First-principles data

Crystal  Method  Remark  Result
MnSi on amorphous ZrO2  r²SCAN  a learned potential made the glass  vacuum work function of the electrode cleaved from the insulator 4.64 eV; unrelaxed W_ad 1.33 J/m2
PtY on amorphous Al2O3  r²SCAN  a learned potential made the glass  vacuum work function of the electrode cleaved from the insulator 2.90 eV; unrelaxed W_ad 2.66 J/m2
OsRu on top of amorphous ZrO2  r²SCAN  a learned potential made the glass  vacuum work function of the electrode cleaved from the insulator 4.67 eV; unrelaxed W_ad 2.41 J/m2
Mn on top of amorphous Al2O3  r²SCAN  a learned potential made the glass  vacuum work function of the electrode cleaved from the insulator 4.25 eV; unrelaxed W_ad 2.23 J/m2
AuSi3 on top of amorphous ZrO2  r²SCAN  a learned potential made the glass  vacuum work function of the electrode cleaved from the insulator 4.79 eV; unrelaxed W_ad 2.11 J/m2
LaTl on amorphous HfO2  r²SCAN  a learned potential made the glass  vacuum work function of the electrode cleaved from the insulator 2.65 eV; unrelaxed W_ad 2.64 J/m2
CoRh on top of amorphous ZrO2  r²SCAN  a learned potential made the glass  vacuum work function of the electrode cleaved from the insulator 4.72 eV; unrelaxed W_ad 2.12 J/m2
Ti3Ag on amorphous ZrO2  r²SCAN  a learned potential made the glass  vacuum work function of the electrode cleaved from the insulator 3.58 eV; unrelaxed W_ad 3.54 J/m2
Sr3Ir on top of amorphous HfO2  r²SCAN  a learned potential made the glass  vacuum work function of the electrode cleaved from the insulator 2.58 eV
Ir3Ba on top of amorphous Al2O3  r²SCAN  a learned potential made the glass  vacuum work function of the electrode cleaved from the insulator 2.24 eV; unrelaxed W_ad 1.36 J/m2
Ru3Zr on top of amorphous ZrO2  r²SCAN  a learned potential made the glass  vacuum work function of the electrode cleaved from the insulator 3.82 eV; unrelaxed W_ad 3.06 J/m2
Y3Bi on top of amorphous ZrO2  r²SCAN  a learned potential made the glass  vacuum work function of the electrode cleaved from the insulator 3.06 eV
Ru3Ca on amorphous Al2O3  r²SCAN  a learned potential made the glass  vacuum work function of the electrode cleaved from the insulator 2.61 eV; unrelaxed W_ad 1.90 J/m2
BaMo on amorphous ZrO2  r²SCAN  a learned potential made the glass  vacuum work function of the electrode cleaved from the insulator 2.40 eV; unrelaxed W_ad 2.69 J/m2
W3Ni on top of amorphous ZrO2  r²SCAN  a learned potential made the glass  vacuum work function of the electrode cleaved from the insulator 4.37 eV; unrelaxed W_ad 2.90 J/m2
InTi on top of amorphous Al2O3  r²SCAN  a learned potential made the glass  vacuum work function of the electrode cleaved from the insulator 4.02 eV; unrelaxed W_ad 0.971 J/m2
LuW on top of amorphous ZrO2  r²SCAN  a learned potential made the glass  vacuum work function of the electrode cleaved from the insulator 3.11 eV; unrelaxed W_ad 4.15 J/m2
Zr3Bi on top of amorphous HfO2  r²SCAN  a learned potential made the glass  vacuum work function of the electrode cleaved from the insulator 3.47 eV; unrelaxed W_ad 2.09 J/m2
Mg3Ba on top of amorphous Al2O3  r²SCAN  a learned potential made the glass  vacuum work function of the electrode cleaved from the insulator 2.27 eV
Ga3Y on top of amorphous ZrO2  r²SCAN  a learned potential made the glass  vacuum work function of the electrode cleaved from the insulator 3.11 eV; unrelaxed W_ad 1.89 J/m2
Ni3Cu on top of amorphous Al2O3  r²SCAN  a learned potential made the glass  vacuum work function of the electrode cleaved from the insulator 4.36 eV; unrelaxed W_ad 1.45 J/m2
Zr3Sn on top of amorphous ZrO2  r²SCAN  a learned potential made the glass  vacuum work function of the electrode cleaved from the insulator 3.38 eV; unrelaxed W_ad 2.90 J/m2
Nb3Ni on top of amorphous ZrO2  r²SCAN  a learned potential made the glass  vacuum work function of the electrode cleaved from the insulator 3.90 eV; unrelaxed W_ad 3.40 J/m2
Ga3Y on top of amorphous HfO2  r²SCAN  a learned potential made the glass  vacuum work function of the electrode cleaved from the insulator 3.06 eV; unrelaxed W_ad 1.89 J/m2
Sb3Ta on amorphous ZrO2  r²SCAN  a learned potential made the glass  vacuum work function of the electrode cleaved from the insulator 4.41 eV; unrelaxed W_ad 0.378 J/m2
W3Nb on top of amorphous HfO2  r²SCAN  a learned potential made the glass  vacuum work function of the electrode cleaved from the insulator 3.90 eV; unrelaxed W_ad 2.97 J/m2
GaZr on top of amorphous ZrO2  r²SCAN  a learned potential made the glass  vacuum work function of the electrode cleaved from the insulator 3.52 eV; unrelaxed W_ad 2.67 J/m2
CaIr on top of amorphous ZrO2  r²SCAN  a learned potential made the glass  vacuum work function of the electrode cleaved from the insulator 2.76 eV; unrelaxed W_ad 3.01 J/m2
Au3Lu on amorphous Al2O3  r²SCAN  a learned potential made the glass  vacuum work function of the electrode cleaved from the insulator 3.77 eV; unrelaxed W_ad 1.59 J/m2